crystal  functional  shortest distance to an Rh atom at the transition state of the lowest-barrier hop [Å]  adatom height at the transition state of the easiest hop, relative to the clean surface's outermost atom [Å]  Bader charge in the transition state (TS) of the easiest hop [e]  adatom local spin magnetic moment, magnitude, by Hirshfeld analysis at the saddle of the minimum-barrier hop [Bohr magnetons]
Re monomer on Rh(111)  DFT-PBEsol  2.24  1.62  0.38  0.00